Computed values

Task: estimate the DFT-r2SCAN result for IrAgF<sub>5</sub> (space group C2/c).
Answer: mean atomic volume 14.8 Å³/atom